Calculated properties

Task: estimate the transition-state theory on HSE06-D3(BJ)//r2SCAN+rVV10 result for the reaction [C3H7O]* + Hf(NMe2)4 → NMe2* + [C3H7O]Hf(NMe2)3 (Hf(NMe2)4 = tetrakis(dimethylamido)hafnium) at a full inhibitor layer of isopropanol (bound by iPrOH + OH* → C3H7O* + H2O; 5.0 per nm²) on amorphous HfO2 with 6.7 OH per nm² (1.19 nm² cell, gas at 10 Pa) (remark: not checked against measurements; from a constrained structure, not a true saddle; one patch of a glass that a learned potential made; the separated products may be too high; the top may be a constrained point on the way into the layer; with estimated vibrations).
Answer: log10 of net reaction events per site per second at 150 °C, disregarding competing reactions -33.5, log10 of net reaction events per site per second at 250 °C, disregarding competing reactions -28.5 and log10 of net reaction events per site per second at 350 °C, disregarding competing reactions -25.2

Q: What does transition-state theory on optB88-vdW//r2SCAN+rVV10 give for the reaction Ta(NtBu)(NMe2)3 → C10H26N4Ta* + H* (by C-H scission; Ta(NtBu)(NMe2)3 = (tert-butylimido)tris(dimethylamido)tantalum) at a full inhibitor layer of butanethiol (bound by BuSH → C4H9S* + ½ H2; 6.1 per nm²), less one molecule per cell, on bare W(110) (1.48 nm² cell, gas at 10 Pa) (remark: not checked against measurements; from a constrained structure, not a true saddle; the final products' energy is unknown; the reference layer relaxed to a lower form; with estimated vibrations)?
A: The log10 of net reaction events per site per second at 150 °C, disregarding competing reactions is -31.1, the log10 of net reaction events per site per second at 250 °C, disregarding competing reactions is -26.5 and the log10 of net reaction events per site per second at 350 °C, disregarding competing reactions is -23.3.

Task: estimate the transition-state theory on rev-vdW-DF2//r2SCAN+rVV10 result for the reaction [C6H6N]* + Ta(NMe2)5 → NMe2* + [C6H6N]Ta(NMe2)4 (Ta(NMe2)5 = pentakis(dimethylamido)tantalum) at a full inhibitor layer of aniline (bound by aniline → C6H6N* + ½ H2; 5.4 per nm²), less one molecule per cell, on clean (111) facet of Cu (1.48 nm² cell, gas at 10 Pa) (remark: not checked against measurements; a surface atom is drawn up, over an unknown barrier; an inhibitor lifts off the surface, over an unknown barrier; from a constrained structure, not a true saddle; the products lie above the transition state; with estimated vibrations).
Answer: log10 of net reaction events per site per second at 150 °C, disregarding competing reactions -17.1, log10 of net reaction events per site per second at 250 °C, disregarding competing reactions -13.9 and log10 of net reaction events per site per second at 350 °C, disregarding competing reactions -11.8

Task: estimate the transition-state theory on rev-vdW-DF2//r2SCAN+rVV10 result for the reaction Ru(EtCp)2 → C14H17Ru* + H* (by C-H scission; Ru(EtCp)2 = bis(ethylcyclopentadienyl)ruthenium) at a full inhibitor layer of 1,3-diisopropylimidazol-2-ylidene (bound by IiPr → C9H15N2* + ½ H2; 1.9 per nm²), less one molecule per cell, on clean (0001) facet of Ru (1.57 nm² cell, gas at 10 Pa) (remark: not checked against measurements; assumes that the H is carried off; with estimated vibrations).
Answer: log10 of net reaction events per site per second at 150 °C, disregarding competing reactions 4.2, log10 of net reaction events per site per second at 250 °C, disregarding competing reactions 4.1 and log10 of net reaction events per site per second at 350 °C, disregarding competing reactions 3.9

Q: What does transition-state theory on optB88-vdW//r2SCAN+rVV10 give for the reaction Mo(cht)(CO)3 → Mo(cht)(CO)2* + CO* (Mo(cht)(CO)3 = tricarbonyl(cycloheptatriene)molybdenum) at a full inhibitor layer of trimethoxy(propyl)silane (bound by Si(nPr)(OMe)3 → SiC5H13O2* + CH3O*; 1.7 per nm²) on clean (100) surface of TiN (1.78 nm² cell, gas at 10 Pa) (remark: not checked against measurements; the product can fall back, so it assumes a further step that takes 1 s; the top may be a constrained point on the way into the layer; with estimated vibrations)?
A: The log10 of net reaction events per site per second at 150 °C, disregarding competing reactions is -14.8, the log10 of net reaction events per site per second at 250 °C, disregarding competing reactions is -14.9 and the log10 of net reaction events per site per second at 350 °C, disregarding competing reactions is -15.0.

Q: What does transition-state theory on optB88-vdW//r2SCAN+rVV10 give for the reaction N-H* + Ru(tmm)(CO)3 → N-Ru(CO)3(tmm·H)* (Ru(tmm)(CO)3 = tricarbonyl(trimethylenemethane)ruthenium) at a full inhibitor layer of pinacolborane (bound by HBpin + H* → BC6H12O2* + H2; 1.7 per nm²) on non-crystalline Si3N4 with 4.3 surface NH2 and 4.3 surface NH per square nanometer (1.16 nm² cell, gas at 10 Pa) (remark: not checked against measurements; its edge-sharing tetrahedra may be unusually reactive; one patch of a glass that a learned potential made; the product can fall back, so it assumes a further step that takes 1 s; the slab has a lower form; with estimated vibrations)?
A: The log10 of net reaction events per site per second at 150 °C, disregarding competing reactions is -14.2, the log10 of net reaction events per site per second at 250 °C, disregarding competing reactions is -14.1 and the log10 of net reaction events per site per second at 350 °C, disregarding competing reactions is -14.0.

Task: estimate the transition-state theory on rev-vdW-DF2//r2SCAN+rVV10 result for the reaction AlH3(NMe3) → AlH3* + NMe3 (AlH3(NMe3) = trihydrido(trimethylamine)aluminium) at a full inhibitor layer of (dimethylamino)trimethylsilane (bound by SiMe3(NMe2) + H* → SiC3H9* + C2H7N; 2.8 per nm²) on amorphous SiO2 surface with an OH density of 4.1 nm⁻² (1.45 nm² cell, gas at 10 Pa) (remark: not checked against measurements; from a constrained structure, not a true saddle; one patch of a glass that a learned potential made; the products lie above the transition state; the slab has a lower form; with estimated vibrations).
Answer: log10 of net reaction events per site per second at 150 °C, disregarding competing reactions -3.5, log10 of net reaction events per site per second at 250 °C, disregarding competing reactions -2.3 and log10 of net reaction events per site per second at 350 °C, disregarding competing reactions -1.6

Task: estimate the transition-state theory on r2SCAN+rVV10 result for the reaction Ru(tmm)(CO)3 → C7H5O3Ru* + H* (by C-H scission, and then H2O leaves to the gas; Ru(tmm)(CO)3 = tricarbonyl(trimethylenemethane)ruthenium) at a full inhibitor layer of aniline (bound by aniline + OH* → C6H6N* + H2O; 3.6 per nm²) on OH-terminated wz-CoO(0001), 5.7 bridge-bonded OH per nm², a model for cobalt's native oxide (1.40 nm² cell, gas at 10 Pa) (remark: not checked against measurements; an upper limit; assumes that the by-product leaves freely; from a constrained structure, not a true saddle; other bonds change too; the final products' energy is unknown; the product isn't quite the equation's; with estimated vibrations).
Answer: log10 of net reaction events per site per second at 150 °C, disregarding competing reactions -15.1, log10 of net reaction events per site per second at 250 °C, disregarding competing reactions -12.4 and log10 of net reaction events per site per second at 350 °C, disregarding competing reactions -10.5